First-principles data

## BeTe(001)–W interface
r2SCAN meta-GGA results
γ_int: 2.37 J m⁻²

## GaSb(100)–Y interface
r2SCAN meta-GGA results
γ_int: -2.64 J m⁻²

## AlP(001)–Be interface
r2SCAN meta-GGA results
γ_int: 1.77 J m⁻²

## GaP(110)–Sn interface
r2SCAN meta-GGA results
γ_int: 0.598 J m⁻²

## Ge(100)–LaGe interface
r2SCAN meta-GGA results
γ_int: 0.294 J m⁻²

## Tm on InGaAs2(110)
r2SCAN meta-GGA results
γ_int: -3.46 J m⁻²

## ZnS(110)–ZrC interface
r2SCAN meta-GGA results
γ_int: 0.599 J m⁻²

## Ge(111)–HfSi interface
r2SCAN meta-GGA results
γ_int: 0.727 J m⁻²

## Ge(110)–Sc interface
r2SCAN meta-GGA results
γ_int: -3.04 J m⁻²

## Ga2AsP(110)–AuGa2 interface
r2SCAN meta-GGA results
γ_int: 0.783 J m⁻²

## Si(100)–K interface
r2SCAN meta-GGA results
γ_int: 0.140 J m⁻²

## Ga2AsSb(110)–Ru interface
r2SCAN meta-GGA results
γ_int: 0.856 J m⁻²

## InGaP2(001)–VSi2 interface
r2SCAN meta-GGA results
γ_int: 1.48 J m⁻²

## Cd2SeTe(001)–Pt interface
r2SCAN meta-GGA results
γ_int: 0.449 J m⁻²

## Ga2AsSb(001)–CoSi interface
r2SCAN meta-GGA results
γ_int: 1.51 J m⁻²

## ZnS(110)–TiSi interface
r2SCAN meta-GGA results
γ_int: 0.858 J m⁻²

## Li on GaP(110)
r2SCAN meta-GGA results
γ_int: -2.48 J m⁻²

## SiGe(110)–Zr5Ge3 interface
r2SCAN meta-GGA results
γ_int: 0.725 J m⁻²

## AlGaAs2(110)–NiSi interface
r2SCAN meta-GGA results
γ_int: 1.30 J m⁻²

## Si(111)–ReSi interface
r2SCAN meta-GGA results
γ_int: 0.809 J m⁻²

## GaAs(110)–Ti2AlC interface
r2SCAN meta-GGA results
γ_int: -0.215 J m⁻²

## AlGaAs2(001)–HfSi2 interface
r2SCAN meta-GGA results
γ_int: -0.0423 J m⁻²

## AlGaSb2(001)–Os interface
r2SCAN meta-GGA results
γ_int: 1.42 J m⁻²

## Ga2AsP(001)–TiAl interface
r2SCAN meta-GGA results
γ_int: 0.445 J m⁻²

## Ni on Ge(110)
r2SCAN meta-GGA results
γ_int: 0.346 J m⁻²

## AlAs(001)–CoSi interface
r2SCAN meta-GGA results
γ_int: 1.87 J m⁻²

## AlP(110)–Sc interface
r2SCAN meta-GGA results
γ_int: -1.42 J m⁻²

## Si(100)–Os interface
r2SCAN meta-GGA results
γ_int: 0.867 J m⁻²

## InAlAs2(110)–AuAl2 interface
r2SCAN meta-GGA results
γ_int: 0.762 J m⁻²